Simulation summary

the gas-phase reaction Al(acac)3 + H2O → Al(OH)(acac)2 + Hacac, acac: acetylacetonato; ωB97M-V; absolute value of the TS imaginary frequency 879 cm⁻¹; RTS(O-H) for bond breaking 1.306 angstrom; RTS(Al-O) for bond breaking 2.285 angstrom; TS O-H bond distance (bond being made) 1.147 angstrom; TS Al-O bond distance (bond being made) 1.834 angstrom
gas-phase reaction ZrCl3(NHiPr) → ZrHCl3 + HN=CMe2; PBE0-D3(BJ); absolute value of the TS imaginary frequency 189 cm⁻¹; RTS(C-H) for bond breaking 1.982 angstrom; RTS(Zr-N) for bond breaking 2.263 angstrom; TS Zr-H bond distance (bond being made) 1.871 angstrom
gas-phase reaction HfCp2Cl2 + HF → HfCpFCl2 + CpH; PBE0-D3(BJ); absolute value of the TS imaginary frequency 766 cm⁻¹; RTS(F-H) for bond breaking 1.233 angstrom; RTS(Hf-C) for bond breaking 3.664 angstrom; TS C-H bond distance (bond being made) 1.323 angstrom; TS Hf-F bond distance (bond being made) 2.068 angstrom
the gas-phase reaction Bi(vinyl)3 → BiH(vinyl)2 + C2H2; PBE0-D3(BJ); absolute value of the TS imaginary frequency 453 cm⁻¹; RTS(C-H) for bond breaking 1.303 angstrom; RTS(Bi-C) for bond breaking 3.103 angstrom; TS Bi-H bond distance (bond being made) 2.046 angstrom
gas-phase reaction Sn(NEt2)2 → Sn(NHEt)(NEt2) + C2H4; PBE0-D3(BJ); absolute value of the TS imaginary frequency 1138 cm⁻¹; RTS(C-H) for bond breaking 1.676 angstrom; RTS(N-C) for bond breaking 1.521 angstrom; TS N-H bond distance (bond being made) 1.166 angstrom
gas-phase reaction B(OEt)3 → B(OH)(OEt)2 + C2H4; PBE0-D3(BJ); absolute value of the TS imaginary frequency 1858 cm⁻¹; RTS(C-H) for bond breaking 1.355 angstrom; RTS(O-C) for bond breaking 1.978 angstrom; TS O-H bond distance (bond being made) 1.306 angstrom
the gas-phase reaction W(NtBu)2(NMe2)2 + NH3 → W(NtBu)2(NH2)(NMe2) + HNMe2; PBE0-D3(BJ); absolute value of the TS imaginary frequency 1231 cm⁻¹; RTS(N-H) for bond breaking 1.271 angstrom; RTS(W-N) for bond breaking 2.226 angstrom; TS N-H bond distance (bond being made) 1.293 angstrom; TS W-N bond distance (bond being made) 2.237 angstrom
gas-phase reaction SnEt4 + H2O → SnEt3(OH) + C2H6; PBE0-D3(BJ); absolute value of the TS imaginary frequency 1376 cm⁻¹; RTS(O-H) for bond breaking 1.222 angstrom; RTS(Sn-C) for bond breaking 2.566 angstrom; TS C-H bond distance (bond being made) 1.400 angstrom; TS Sn-O bond distance (bond being made) 2.269 angstrom